Computed values

Compound, System, Method, Remark, Segregation energy from an interstitial site in bulk NiSi (negative if bound) [eV]
H interstitial solute at the (110) TB in MnP-type NiSi, "most stable interstitial site, solute coverage of 1 atom per 0.68 nm²", DFT (r2SCAN), not checked against measurements, -0.06